Relaxed structures from a DFT study of the reaction O-WF5* + AcOH → O-WF4(OAc)* + HF (co-reactant's ligand exchange; following O-H* + WF6 → O-WF5* + HF; the grafted W is bonded to one O of the surface) on α-cristobalite SiO2(101) with 4.9 single silanols per nm²

They can include metastable forms, forms that only their symmetry keeps from distorting, and reference structures, such as a clean host or a free molecule. Many lattices were held, and may come from another functional. Learned potentials proposed many of the starting structures, and made any amorphous part.

A slab (2 C, 4 F, 18 H, 66 O, 32 Si and 1 W atoms), relaxed in r2SCAN+rVV10 with the first 40 atoms held:
123
Lattice="12.8567 0 0 -2.0524 12.6918 0 0 0 25" pbc="T T F"
H 7.08 2.814 6
H 3.353 5.987 6
H -0.375 9.16 6
H 8.755 12.333 6
H 1.73 0.184 6.474
H 10.859 3.357 6.474
H 7.132 6.53 6.474
H 3.405 9.703 6.474
O 5.86 1.102 7.332
O 2.133 4.275 7.332
O 11.262 7.448 7.332
O 7.535 10.621 7.332
Si 6.589 2.542 7.355
Si 2.862 5.715 7.355
Si -0.866 8.888 7.355
Si 8.264 12.061 7.355
Si 2.254 0.294 7.843
O 9.266 0.518 7.774
Si 11.383 3.467 7.843
O 5.539 3.691 7.774
Si 7.656 6.64 7.843
O 1.812 6.864 7.774
Si 3.929 9.813 7.843
O 10.942 10.037 7.774
O 0 2.816 7.898
O 9.129 5.989 7.898
O 5.402 9.162 7.898
O 1.675 12.335 7.898
Si 5.232 0.017 8.345
O 2.383 1.84 8.29
Si 1.505 3.19 8.345
O 11.512 5.013 8.29
Si 10.634 6.363 8.345
O 7.785 8.186 8.29
Si 6.907 9.536 8.345
O 4.058 11.358 8.29
O 7.806 2.577 8.414
O 4.078 5.75 8.414
O 0.351 8.923 8.414
O 9.48 12.096 8.414
Si 9.109 1.722 8.848
O 10.41 2.678 8.865
Si 5.378 4.89 8.853
O 6.679 5.849 8.866
Si 1.651 8.066 8.859
O 2.955 9.021 8.867
Si 10.774 11.237 8.851
O -0.773 12.186 8.868
O 5.263 0.64 9.835
O 1.543 3.834 9.822
O 10.672 7.012 9.82
O 6.907 10.169 9.832
O 5.188 4.286 10.339
O 10.51 10.665 10.335
O 8.94 1.153 10.352
O 1.465 7.513 10.368
O 0.138 2.126 11.226
O 9.194 5.347 11.202
Si 4.595 0.386 11.279
Si 0.887 3.562 11.266
Si 9.995 6.755 11.256
O 5.478 8.52 11.3
Si 6.277 9.926 11.294
O 1.772 11.658 11.255
O 3.579 1.593 11.616
O -0.154 4.75 11.605
O 8.979 7.96 11.596
O 5.268 11.143 11.654
Si 9.45 1.392 11.871
Si 5.675 4.498 11.87
Si 1.926 7.697 11.913
O -0.338 10.17 11.946
Si 11.052 10.829 11.852
O 10.908 0.761 12.127
O 7.155 3.896 12.107
O 9.564 2.956 12.246
O 5.782 6.067 12.219
O 3.401 7.089 12.155
O -1.647 12.387 12.258
O 5.763 0.418 12.409
Si 12.467 1.095 12.37
O 2.049 3.597 12.393
Si 8.692 4.312 12.351
O 11.151 6.743 12.388
Si 4.955 7.441 12.4
O 2.015 9.251 12.356
O 7.453 9.956 12.399
Si 1.159 10.628 12.352
Si -0.387 5.877 12.749
Si 5.077 12.324 12.73
O 8.381 0.633 12.822
Si 3.36 2.721 12.762
O 4.641 3.709 12.833
O 0.884 6.874 12.843
Si 8.757 9.068 12.761
O 10.038 10.053 12.845
O -0.152 1.788 13.826
O 8.899 5.015 13.808
O 1.235 11.419 13.762
O 5.151 8.026 13.899
H 0.751 1.733 14.173
O 3.005 2.019 14.184
H 9.793 4.954 14.176
O -0.729 5.15 14.167
H 6.051 8.182 14.22
O 8.399 8.334 14.165
O 4.91 11.657 14.224
H -0.4 4.251 14.29
H 8.722 7.434 14.298
H 3.443 1.187 14.407
H 1.099 10.867 14.56
O 3.275 9.842 15.369
H 3.409 7.276 15.466
O 1.112 9.412 15.606
C 2.247 9.019 15.717
W 4.449 11.19 15.942
F 3.086 12.463 15.946
F 5.87 10.003 16.075
C 2.693 7.684 16.184
H 1.835 7.028 16.317
F 5.534 12.472 16.715
H 3.229 7.808 17.131
F 3.924 10.723 17.671

A slab (2 C, 4 F, 18 H, 66 O, 32 Si and 1 W atoms), relaxed in r2SCAN+rVV10 with the first 40 atoms held:
123
Lattice="12.8567 0 0 -2.0524 12.6918 0 0 0 25" pbc="T T F"
H 7.08 2.814 6
H 3.353 5.987 6
H -0.375 9.16 6
H 8.755 12.333 6
H 1.73 0.184 6.474
H 10.859 3.357 6.474
H 7.132 6.53 6.474
H 3.405 9.703 6.474
O 5.86 1.102 7.332
O 2.133 4.275 7.332
O 11.262 7.448 7.332
O 7.535 10.621 7.332
Si 6.589 2.542 7.355
Si 2.862 5.715 7.355
Si -0.866 8.888 7.355
Si 8.264 12.061 7.355
Si 2.254 0.294 7.843
O 9.266 0.518 7.774
Si 11.383 3.467 7.843
O 5.539 3.691 7.774
Si 7.656 6.64 7.843
O 1.812 6.864 7.774
Si 3.929 9.813 7.843
O 10.942 10.037 7.774
O 0 2.816 7.898
O 9.129 5.989 7.898
O 5.402 9.162 7.898
O 1.675 12.335 7.898
Si 5.232 0.017 8.345
O 2.383 1.84 8.29
Si 1.505 3.19 8.345
O 11.512 5.013 8.29
Si 10.634 6.363 8.345
O 7.785 8.186 8.29
Si 6.907 9.536 8.345
O 4.058 11.358 8.29
O 7.806 2.577 8.414
O 4.078 5.75 8.414
O 0.351 8.923 8.414
O 9.48 12.096 8.414
Si 9.11 1.722 8.846
O 10.409 2.678 8.867
Si 5.379 4.892 8.856
O 6.68 5.85 8.864
Si 1.65 8.065 8.856
O 2.955 9.02 8.867
Si 10.776 11.237 8.851
O -0.774 12.189 8.868
O 5.231 0.645 9.832
O 1.542 3.831 9.824
O 10.671 7.019 9.816
O 6.911 10.169 9.832
O 8.946 1.142 10.348
O 10.53 10.659 10.336
O 5.211 4.307 10.353
O 1.448 7.497 10.355
O 0.146 2.131 11.247
O 9.213 5.347 11.207
Si 4.584 0.407 11.29
Si 0.894 3.569 11.273
Si 9.998 6.764 11.253
O 5.491 8.518 11.301
Si 6.285 9.923 11.296
O 1.773 11.672 11.305
O 3.577 1.614 11.649
O -0.154 4.753 11.605
O 8.977 7.961 11.599
O 5.275 11.143 11.651
Si 9.469 1.381 11.86
Si 5.695 4.523 11.888
Si 1.944 7.675 11.889
Si 11.079 10.823 11.85
O -0.311 10.171 11.958
O 10.924 0.751 12.132
O 7.173 3.913 12.136
O 3.415 7.047 12.08
O 9.575 2.944 12.235
O -1.623 12.383 12.248
O 5.809 6.088 12.256
O 2.06 9.231 12.312
O 5.797 0.465 12.37
Si 12.486 1.083 12.376
O 2.049 3.611 12.403
Si 8.716 4.31 12.354
O 11.158 6.761 12.38
Si 4.944 7.447 12.403
O 7.466 9.965 12.397
Si 1.193 10.594 12.379
Si -0.382 5.891 12.738
Si 5.082 12.338 12.705
O 8.416 0.613 12.828
Si 3.369 2.754 12.79
O 4.655 3.734 12.84
O 0.898 6.871 12.832
Si 8.769 9.075 12.762
O 10.055 10.054 12.839
O 8.971 4.986 13.819
O 1.242 11.294 13.83
O -0.151 1.743 13.851
O 5.048 8.072 13.89
H 9.903 5.029 14.089
H 0.753 1.696 14.199
O 3.009 2.099 14.227
O -0.77 5.178 14.155
O 8.434 8.352 14.176
O 4.851 11.691 14.203
H 8.724 7.44 14.297
H 5.92 8.22 14.276
H -0.33 4.346 14.363
H 3.627 1.48 14.641
H 1.705 10.911 14.584
H 10.323 1.504 15.134
H 9.181 2.876 15.343
F 4.973 0.348 15.53
O 7.199 1.275 15.564
C 8.406 0.971 15.835
C 9.525 1.927 15.751
F 2.997 10.747 15.981
W 4.428 11.98 15.966
O 6.501 12.447 16.189
F 5.228 10.445 16.618
H 9.939 2.074 16.752
F 4.289 12.654 17.679

A slab (2 C, 4 F, 18 H, 66 O, 32 Si and 1 W atoms), relaxed in r2SCAN+rVV10 with the first 40 atoms held:
123
Lattice="12.8567 0 0 -2.0524 12.6918 0 0 0 25" pbc="T T F"
H 7.08 2.814 6
H 3.353 5.987 6
H -0.375 9.16 6
H 8.755 12.333 6
H 1.73 0.184 6.474
H 10.859 3.357 6.474
H 7.132 6.53 6.474
H 3.405 9.703 6.474
O 5.86 1.102 7.332
O 2.133 4.275 7.332
O 11.262 7.448 7.332
O 7.535 10.621 7.332
Si 6.589 2.542 7.355
Si 2.862 5.715 7.355
Si -0.866 8.888 7.355
Si 8.264 12.061 7.355
Si 2.254 0.294 7.843
O 9.266 0.518 7.774
Si 11.383 3.467 7.843
O 5.539 3.691 7.774
Si 7.656 6.64 7.843
O 1.812 6.864 7.774
Si 3.929 9.813 7.843
O 10.942 10.037 7.774
O 0 2.816 7.898
O 9.129 5.989 7.898
O 5.402 9.162 7.898
O 1.675 12.335 7.898
Si 5.232 0.017 8.345
O 2.383 1.84 8.29
Si 1.505 3.19 8.345
O 11.512 5.013 8.29
Si 10.634 6.363 8.345
O 7.785 8.186 8.29
Si 6.907 9.536 8.345
O 4.058 11.358 8.29
O 7.806 2.577 8.414
O 4.078 5.75 8.414
O 0.351 8.923 8.414
O 9.48 12.096 8.414
Si 9.108 1.723 8.846
Si 10.779 11.237 8.848
O 10.41 2.678 8.868
Si 5.376 4.892 8.852
O 6.682 5.846 8.866
Si 1.65 8.065 8.852
O 2.955 9.02 8.866
O -0.774 12.191 8.867
O 5.252 0.651 9.828
O 1.527 3.829 9.828
O 10.669 7.004 9.824
O 6.938 10.161 9.836
O 8.935 1.15 10.35
O 5.174 4.314 10.346
O 1.447 7.489 10.345
O 10.559 10.643 10.333
Si 4.622 0.39 11.289
O 0.176 2.142 11.296
Si 0.925 3.578 11.304
O 9.263 5.32 11.258
Si 10.056 6.733 11.285
O 5.581 8.453 11.296
Si 6.336 9.878 11.303
O 1.82 11.652 11.283
O 3.613 1.58 11.672
O -0.113 4.759 11.671
O 9.014 7.916 11.651
O 5.304 11.073 11.675
Si -1.713 10.825 11.832
Si 9.492 1.343 11.856
Si 5.72 4.475 11.862
Si 2 7.659 11.858
O 7.199 3.834 11.993
O 3.469 7.005 11.983
O -0.252 10.159 11.95
O 10.951 0.699 12.058
O -1.568 12.383 12.217
O 9.591 2.894 12.291
Si 8.717 4.251 12.346
O 5.865 6.031 12.285
O 2.142 9.216 12.273
O 5.846 0.428 12.358
Si 12.497 1.059 12.376
O 2.116 3.606 12.393
O 11.226 6.75 12.391
Si 4.984 7.389 12.373
O 7.518 9.918 12.408
Si 1.261 10.568 12.358
Si 5.118 12.289 12.705
O 8.463 0.545 12.828
Si 3.41 2.731 12.804
O 4.718 3.685 12.847
Si -0.301 5.912 12.804
O 0.979 6.892 12.843
Si 8.852 9.071 12.768
O 10.122 10.064 12.839
O 1.335 11.257 13.815
O -0.258 1.636 13.888
O 8.928 4.835 13.854
O 5.005 8.022 13.863
H 8.658 5.743 14.042
H 0.626 1.805 14.243
O 3.051 2.09 14.245
O 8.629 8.298 14.19
O 4.88 11.653 14.207
O -0.475 5.298 14.288
H 5.843 8.169 14.31
H 11.555 4.836 14.462
H 1.772 10.843 14.569
H 3.652 1.451 14.651
H 8.903 8.744 14.997
H 10.414 1.448 15.169
H 9.256 2.812 15.333
F 5.044 0.292 15.61
O 7.269 1.213 15.605
C 8.484 0.907 15.838
C 9.595 1.868 15.759
F 3.073 10.684 16.019
W 4.503 11.914 15.981
O 6.587 12.372 16.158
F 5.327 10.355 16.564
H 9.983 2.034 16.769
F 4.423 12.534 17.719

A slab (2 C, 4 F, 18 H, 66 O, 32 Si and 1 W atoms), relaxed in r2SCAN+rVV10 with the first 40 atoms held:
123
Lattice="12.8567 0 0 -2.0524 12.6918 0 0 0 25" pbc="T T F"
H 7.08 2.814 6
H 3.353 5.987 6
H -0.375 9.16 6
H 8.755 12.333 6
H 1.73 0.184 6.474
H 10.859 3.357 6.474
H 7.132 6.53 6.474
H 3.405 9.703 6.474
O 5.86 1.102 7.332
O 2.133 4.275 7.332
O 11.262 7.448 7.332
O 7.535 10.621 7.332
Si 6.589 2.542 7.355
Si 2.862 5.715 7.355
Si -0.866 8.888 7.355
Si 8.264 12.061 7.355
Si 2.254 0.294 7.843
O 9.266 0.518 7.774
Si 11.383 3.467 7.843
O 5.539 3.691 7.774
Si 7.656 6.64 7.843
O 1.812 6.864 7.774
Si 3.929 9.813 7.843
O 10.942 10.037 7.774
O 0 2.816 7.898
O 9.129 5.989 7.898
O 5.402 9.162 7.898
O 1.675 12.335 7.898
Si 5.232 0.017 8.345
O 2.383 1.84 8.29
Si 1.505 3.19 8.345
O 11.512 5.013 8.29
Si 10.634 6.363 8.345
O 7.785 8.186 8.29
Si 6.907 9.536 8.345
O 4.058 11.358 8.29
O 7.806 2.577 8.414
O 4.078 5.75 8.414
O 0.351 8.923 8.414
O 9.48 12.096 8.414
Si 9.11 1.722 8.845
Si 10.776 11.236 8.849
O 10.409 2.678 8.868
Si 5.379 4.892 8.856
O 6.68 5.849 8.864
Si 1.65 8.065 8.856
O 2.955 9.02 8.866
O -0.774 12.19 8.868
O 5.234 0.648 9.831
O 1.539 3.831 9.825
O 10.671 7.018 9.817
O 6.914 10.17 9.833
O 8.947 1.136 10.345
O 10.53 10.65 10.33
O 5.215 4.306 10.354
O 1.449 7.499 10.355
O 9.219 5.349 11.214
Si 4.591 0.408 11.29
O 0.142 2.143 11.26
Si 0.897 3.576 11.279
Si 10.003 6.767 11.256
O 5.511 8.513 11.31
Si 6.297 9.922 11.301
O 1.786 11.671 11.304
O -0.144 4.766 11.616
O 8.986 7.966 11.606
O 3.584 1.611 11.655
O 5.281 11.135 11.664
Si 11.093 10.822 11.838
Si 9.478 1.373 11.855
Si 5.704 4.517 11.888
Si 1.956 7.679 11.885
O -0.298 10.166 11.941
O 10.932 0.739 12.123
O 7.182 3.905 12.132
O 3.426 7.045 12.067
O 9.585 2.937 12.223
O -1.605 12.385 12.22
O 5.819 6.081 12.259
O 2.078 9.234 12.309
O 5.807 0.466 12.367
Si 12.492 1.075 12.374
O 2.057 3.615 12.403
Si 8.726 4.301 12.352
O 11.165 6.767 12.384
Si 4.954 7.44 12.403
O 7.48 9.971 12.4
Si 1.202 10.592 12.374
Si -0.371 5.908 12.744
Si 5.09 12.338 12.708
O 8.426 0.608 12.828
Si 3.375 2.755 12.792
O 4.665 3.729 12.842
O 0.912 6.883 12.836
Si 8.785 9.085 12.766
O 10.073 10.062 12.837
O 8.98 4.961 13.825
O 1.226 11.284 13.828
O -0.152 1.702 13.863
O 5.044 8.056 13.894
H 9.913 5.008 14.092
H 0.755 1.665 14.205
O 3.011 2.106 14.231
O -0.759 5.215 14.171
O 8.452 8.373 14.186
O 4.854 11.703 14.214
H 8.786 7.481 14.333
H 5.913 8.199 14.288
H -0.245 4.451 14.453
H 3.633 1.493 14.649
H 1.718 10.928 14.578
H 10.342 1.507 15.201
H 9.195 2.889 15.302
F 4.962 0.39 15.484
O 7.193 1.31 15.536
C 8.393 1.007 15.834
C 9.517 1.955 15.761
F 2.972 10.796 15.977
W 4.407 12.026 15.964
O 6.474 12.487 16.215
F 5.186 10.504 16.669
H 9.882 2.144 16.775
F 6.289 0.048 17.659

A slab (2 C, 4 F, 18 H, 66 O, 32 Si and 1 W atoms), relaxed in r2SCAN+rVV10 with the first 40 atoms held:
123
Lattice="12.8567 0 0 -2.0524 12.6918 0 0 0 25" pbc="T T F"
H 7.08 2.814 6
H 3.353 5.987 6
H -0.375 9.16 6
H 8.755 12.333 6
H 1.73 0.184 6.474
H 10.859 3.357 6.474
H 7.132 6.53 6.474
H 3.405 9.703 6.474
O 5.86 1.102 7.332
O 2.133 4.275 7.332
O 11.262 7.448 7.332
O 7.535 10.621 7.332
Si 6.589 2.542 7.355
Si 2.862 5.715 7.355
Si -0.866 8.888 7.355
Si 8.264 12.061 7.355
Si 2.254 0.294 7.843
O 9.266 0.518 7.774
Si 11.383 3.467 7.843
O 5.539 3.691 7.774
Si 7.656 6.64 7.843
O 1.812 6.864 7.774
Si 3.929 9.813 7.843
O 10.942 10.037 7.774
O 0 2.816 7.898
O 9.129 5.989 7.898
O 5.402 9.162 7.898
O 1.675 12.335 7.898
Si 5.232 0.017 8.345
O 2.383 1.84 8.29
Si 1.505 3.19 8.345
O 11.512 5.013 8.29
Si 10.634 6.363 8.345
O 7.785 8.186 8.29
Si 6.907 9.536 8.345
O 4.058 11.358 8.29
O 7.806 2.577 8.414
O 4.078 5.75 8.414
O 0.351 8.923 8.414
O 9.48 12.096 8.414
Si 9.108 1.724 8.847
Si 1.65 8.066 8.849
O 10.411 2.676 8.868
Si 5.376 4.892 8.85
O 6.68 5.847 8.866
O 2.954 9.022 8.867
Si 10.779 11.236 8.852
O -0.773 12.192 8.867
O 5.251 0.646 9.832
O 1.524 3.826 9.829
O 10.671 7.008 9.822
O 6.93 10.163 9.833
O 5.173 4.299 10.337
O 1.452 7.489 10.343
O 10.575 10.643 10.339
O 8.923 1.161 10.352
Si 4.623 0.404 11.295
O 0.188 2.135 11.312
Si 0.92 3.579 11.305
O 9.26 5.33 11.254
Si 10.049 6.747 11.283
O 5.546 8.486 11.308
Si 6.324 9.899 11.302
O 1.812 11.669 11.309
O 9.024 7.939 11.647
O 3.616 1.6 11.668
O -0.12 4.759 11.668
O 5.289 11.1 11.653
Si 5.728 4.483 11.847
Si 9.485 1.355 11.857
Si 1.994 7.654 11.859
Si -1.732 10.817 11.853
O 10.943 0.705 12.04
O 7.202 3.839 11.986
O 3.465 7.012 12.013
O -0.261 10.162 11.996
O 5.877 6.045 12.231
O -1.587 12.376 12.241
O 9.587 2.904 12.3
Si 8.716 4.266 12.349
O 2.131 9.213 12.284
O 5.834 0.438 12.377
Si 12.482 1.057 12.385
O 2.113 3.625 12.394
O 11.222 6.756 12.388
Si 4.994 7.39 12.375
O 7.507 9.954 12.4
Si 1.258 10.573 12.365
Si 5.111 12.301 12.706
O 8.459 0.551 12.828
Si 3.415 2.758 12.792
O 4.717 3.715 12.841
Si -0.313 5.911 12.801
O 0.973 6.887 12.842
Si 8.815 9.073 12.785
O 10.106 10.047 12.844
O 8.923 4.87 13.848
O 1.427 11.27 13.824
O 12.557 1.639 13.896
O 5.219 7.931 13.882
H 8.637 5.775 14.029
O 3.066 2.115 14.239
O 8.571 8.322 14.203
O 4.901 11.624 14.193
H 0.573 1.844 14.257
O -0.487 5.296 14.285
H 4.536 8.401 14.375
H 11.512 4.907 14.484
H 3.681 1.482 14.621
H 1.4 10.722 14.613
H 7.8 8.605 14.709
O 6.966 1.794 15.189
H 10.026 1.393 15.288
H 9.256 3.003 15.408
F 3.918 9.643 15.643
C 7.952 1.367 15.708
F 6.477 10.147 15.714
C 9.289 1.999 15.826
W 4.954 11.194 15.974
O 7.918 0.1 16.306
F 3.317 11.988 16.337
H 9.598 2.019 16.874
F 5.104 10.759 17.771
